First-principles data

1. bare, distorted (100) surface of cubic TaN, surface Ta atom (bonded to 5 N; 0.7 Å below the surface's top heavy atom; one of 16 alike): PBEsol ΔSCF on r²SCAN+rVV10 geometries (remark: its lab check passed, but had no case like this; the thin slab distorts; the surface is metastable, as it has a lower form; the slab is probably too thin, so it may be 0.4 eV off) core-level Ta 4f7/2 binding-energy shift (relative to the substrate's own line) -0.25 eV